Al4 Ge1 Ir5 (P4/mmm) (+1% uniaxial strain parallel to [110]) was studied in PBEsol, where its lattice constant a equals 2.951 Å, its density equals 13.90 g/cm³, its mean distance to the nearest neighbour equals 2.591 Å, its shortest distance from Al to its first shell of neighbours equals 2.572 Å and its longest distance from Al to its first shell of neighbours equals 3.236 Å.
As3 S1 Sc3 Y1 (Amm2) was studied in r2SCAN+rVV10 (remark: doubtful: it includes the strain energy of another functional's geometry), where its formation energy equals -1.84 eV per atom.